Computed values

rhombohedral Al5As4Sb (R3m, rhombohedral)
functional: revPBE+D3(BJ)
calculated band gap: 0.70 eV